First-principles data

Q: What does r²SCAN give for CaAu5Pb2 (No. 71)?
A: The density of states within about 0.2 eV of the Fermi level is 0.302 states/eV per atom.

Q: What does SOGGA give for Pd8CuNiIn6 (No. 139)?
A: The calculated band gap is 0.0 eV.

Q: What does rVV10 give for C4H12AuN2O6 (No. 15)?
A: The lowest optical phonon at the zone centre (negative if imaginary) is 42.00 cm⁻¹.

Task: estimate the r²SCAN result for CoNi3Cu4 (P4mm).
Answer: calculated band gap 0.0 eV

Task: estimate the HSE result for Nb2Pd (No. 129).
Answer: density of states within about 0.2 eV of the Fermi level 0.641 states/eV per atom

Task: estimate the DD-RSH-CAM result for ZrP2O6Cl2 (No. 164).
Answer: calculated smallest direct gap 7.699 eV

Task: estimate the rev-vdW-DF2 result for ordered ZnS0.75Se0.25 (No. 38).
Answer: volume 19 Å³ per atom

Q: What does rMS-RPBEl give for ordered TiSi1.25Ge0.75 (No. 8) (in the Zr4Si5Ge3 lattice)?
A: The density of states within about 0.4 eV of the Fermi level is 0.418 states/eV per atom.

Task: estimate the SevenNet-0 (machine-learned potential) result for Ti6C5Se (No. 12).
Answer: formation energy -0.9 eV per atom

Task: estimate the MACE-MPA-0 (machine-learned potential) result for lithium nitridoferrate(II) (No. 71).
Answer: volume 12 Å³ per atom

Task: estimate the r²SCAN result for Ba4NiAgO8 (No. 65) (uniaxial [100] strain of -1%).
Answer: density of states within about 0.4 eV of the Fermi level 0.622 states/eV per atom, spin polarisation near the Fermi level -26.19 %, largest spin moment on one atom 0.255 μB, energy relative to the unstrained cell 0.579 meV/atom and uniaxial stress, positive in tension -1.202 GPa

Q: What does PET-OMat-S (machine-learned potential) give for Hf2MnNi3 (No. 166)?
A: The volume is 14 Å³ per atom.

Q: What does r²SCAN give for In2SnAs (No. 194)?
A: The density of states within about 0.2 eV of the Fermi level is 0.394 states/eV per atom.

Task: estimate the PET-OMat-S (machine-learned potential) result for Ru4CoAu4 (No. 139) (-2.4% biaxial strain parallel to (100)).
Answer: energy relative to the unstrained cell 13.65 meV/atom and mean in-plane stress, positive in tension -5.629 GPa

Task: estimate the r²SCAN+D3(BJ) result for InTeF (No. 2).
Answer: volume 25 Å³ per atom

Q: What does GGA-PBEsol give for SnGe3S2TeSe (No. 8)?
A: The shortest distance from Se to its first shell of neighbours is 2.623 Å and the longest distance from Se to its first shell of neighbours is 3.020 Å.